Computed values

The initial uptake of (tert-butyl)phosphine with no inhibitor on Ge(100)-(2×1) with H-Ge-Ge-H dimers versus OH-terminated amorphous SiO2 (4.1 groups/nm²) (p_precursor = 10 Pa) was studied in transition-state theory on ωB97M-V//r2SCAN+rVV10 (no better than guessing on published processes) (remark: r2SCAN+rVV10 missed its lab check on sticking probabilities; first steps on ideal surfaces, not a film's selectivity; one patch of a glass that a learned potential made; the limits are for a further step that takes 1 s or no time; the slab has a lower form; this approach missed its lab check on selectivity; uptake on SiO2 may be too low), where its lower-bound log10 uptake selectivity (rate on H-terminated Ge over rate on SiO2) at 400 °C equals 5.7, its lower-bound log10 uptake selectivity (rate on H-terminated Ge over rate on SiO2) at 500 °C equals 3.4, its lower-bound log10 uptake selectivity (rate on H-terminated Ge over rate on SiO2) at 600 °C equals 1.6, its upper bound on log₁₀[r_uptake(H-terminated Ge)/r_uptake(SiO2)] at T = 400 °C equals 10.2, its upper bound on log₁₀[r_uptake(H-terminated Ge)/r_uptake(SiO2)] at T = 500 °C equals 9.0 and its upper bound on log₁₀[r_uptake(H-terminated Ge)/r_uptake(SiO2)] at T = 600 °C equals 8.1.